DFT results

With r²SCAN, we obtain for Fe$_{2}$Pd$_{4}$CuPt [Cmmm, #65] an average nearest-neighbor distance around Pt (CN = 12) of 2.719 Å.
With GGA-PBEsol, we obtain for Pd$_{8}$NiPt [Cmmm, #65] an average nearest-neighbor distance around Pt (CN = 12) of 2.687 Å.
Calculations on Hf$_{2}$Pd$_{3}$Pt$_{3}$ [Fmmm, #69] with r²SCAN yield an average nearest-neighbor distance around Pt (CN = 12) of 2.824 Å.
With r²SCAN, we obtain for Pd3Pt3Ag2 [P2/m] an average nearest-neighbor distance around Pt (CN = 12) of 2.795 Å and an average nearest-neighbor distance around Pd (CN = 12) of 2.793 Å.